Computed values

When monoclinic InV3O9 (indium vanadium oxide) (space group C2/c, #15) is calculated with r2SCAN+U, harmonic, the softest zone-centre optic mode frequency (r²SCAN+U, negative when imaginary) is 30 cm-1, the ω_max(Γ) (r2SCAN+U, no LO-TO splitting) is 1034 cm-1, the minimum phonon frequency over cell-doubling q-points calculated with r2SCAN+U (negative values indicate imaginary modes) is 15 cm-1 and the maximum phonon frequency ω_max calculated with r²SCAN+U is 1044 cm-1.